Simulation summary

When CuPt-ordered In0.5Al0.5P (-1% biaxial strain in the (0001) plane) is calculated with r²SCAN, the minimum optical phonon frequency ω_min at the Γ point (imaginary modes negative) is 81.75 cm^-1, the κ_l,avg (300 K) is 43.52 W/m-K, the κ_L (⊥ c, 300 K) is 48.97 W/m-K, the κ_L,c(300 K) is 32.62 W/m-K and the κ_l,avg (300 K, no isotope scattering) is 43.73 W/m-K.